PBEsol on r2SCAN geometries predicts that Pt impurity in zirconium carbide (Fm-3m) (rich limits set by the pure elements or spontaneous vacancies, ignoring other compounds) (remark: the same calculation in r2SCAN missed its lab check) has a Q (V_C mechanism, equilibrium, Zr-rich, from the most stable site) of 3.07 eV and an equilibrium activation energy for diffusion by the C vacancy mechanism, relative to its most stable site (C-rich limit) of 4.37 eV.